Computed values

HT-TiPtGe (space group Pnma, No. 62) was studied in BLYP (remark: doubtful: it includes the strain energy of another functional's geometry), where its formation enthalpy equals -0.59 eV/atom. zinc-blende MgTe was studied in RPA@r2SCAN, where its formation enthalpy equals -1.11 eV/atom. Measurements on MgTe (wurtzite (B4), P63mc) find a formation enthalpy of -208 kJ/mol (298 K). ReW3S7Te (space group P3m1, No. 156) was studied in PET-OMat-S (machine-learned potential) (remark: doubtful: it includes the strain energy of another functional's geometry), where its formation enthalpy equals -0.55 eV/atom. Ti8SiC3 (space group R-3m, No. 166) was studied in AM05 (remark: doubtful: it includes the strain energy of another functional's geometry), where its formation enthalpy equals -0.45 eV/atom. Within MS-PBEl, ZrNbSi2As2 (space group P4mm, No. 99) is found to have a formation enthalpy of -0.68 eV/atom. Within PET-OMAD-S (machine-learned potential), HfZrB (space group P2_1/m, No. 11) (P21/m ordering, 54% unlike pairs) is found to have a formation enthalpy of -0.53 eV/atom. In2SbAsS6Se2 (space group P1, No. 1) was studied in DFT (LDA) (remark: doubtful: it includes the strain energy of another functional's geometry), where its formation enthalpy equals -0.21 eV/atom. Within DFT (PBEsol), InAl4BN6 (space group Cm, No. 8) is found to have a formation enthalpy of -0.97 eV/atom. Within DFT (r2SCAN), LaFeGa3 (space group I4mm) is found to have a formation enthalpy of -0.41 eV/atom. Pb2TiSnO6 (space group Pmm2, No. 25) was studied in DFT (PBEsol), where its formation enthalpy equals -1.91 eV/atom. ZnMg4SeTe4 (space group Imm2, No. 44) was studied in DFT (r2SCAN), where its formation enthalpy equals -1.02 eV/atom. Within PET-OMat-S (machine-learned potential), TaIrCuAl5 (space group P3m1) is found to have a formation enthalpy of -0.32 eV/atom.